Calculated properties

formula	space group	system	functional	result
tetragonal FeNiAu₂	P4mm	-	PBEsol+DMFT	largest persistent d-electron local moment in the paramagnet 2.558 μ_B; maximum short-time (τ = 0) d-shell moment 2.756 μ_B
tetragonal Zr₄WMn₅	P4/mmm	-	PBEsol+DMFT	largest persistent d-electron local moment in the paramagnet 0.808 μ_B; maximum short-time (τ = 0) d-shell moment 2.071 μ_B; effective mass enhancement 1.508
Sn2VReS8	Imm2	-	PBEsol+DMFT	largest persistent d-electron local moment in the paramagnet 0.267 μ_B; maximum short-time (τ = 0) d-shell moment 1.859 μ_B; effective mass enhancement 1.273
tetragonal Sc₂HfTiRu₂Co₂	P4mm	sheared by +2.25% between the [001] and [110] axes	PBEsol+DMFT	largest persistent d-electron local moment in the paramagnet 0.272 μ_B; maximum short-time (τ = 0) d-shell moment 1.576 μ_B; effective mass enhancement 1.419
tetragonal TiCu₂Zn	P4/mmm	in the MnCu₂Zn lattice	PBEsol+DMFT	largest persistent d-electron local moment in the paramagnet 0.312 μ_B; maximum short-time (τ = 0) d-shell moment 1.695 μ_B; effective mass enhancement 1.214
O1-NiO₂	-	+3% axial strain in the [0001] direction	PBEsol+DMFT	largest persistent d-electron local moment in the paramagnet 0.019 μ_B; maximum short-time (τ = 0) d-shell moment 1.191 μ_B
tetragonal FeNi₅	P4/mmm	(001) plane strained biaxially by +3%	PBEsol+DMFT	largest persistent d-electron local moment in the paramagnet 2.310 μ_B; maximum short-time (τ = 0) d-shell moment 2.644 μ_B
tetragonal VS₂	P4₂/mnm	sheared by +2.25% between the [001] and [110] axes	PBEsol+DMFT	largest persistent d-electron local moment in the paramagnet 0.463 μ_B; maximum short-time (τ = 0) d-shell moment 1.855 μ_B; effective mass enhancement 1.412